{"formula": "Co2LaGe2", "sg": "I4/mmm", "xc": "DFT (LDA)", "DOS within ~0.2 eV of E_F [states/eV per atom]": 0.858}
{"formula": "Zr2CSn MAX phase", "sg": "P63/mmc", "xc": "PW91", "DOS within ~0.2 eV of E_F [states/eV per atom]": 0.400}
{"formula": "NbTaGe4", "sg": "F222", "xc": "DFT (r2SCAN)", "DOS within ~0.2 eV of E_F [states/eV per atom]": 0.312}
{"formula": "AuC12", "case": "isolated sheet", "xc": "DFT (PBEsol)", "DOS within ~0.2 eV of E_F [states/eV per atom]": 0.099}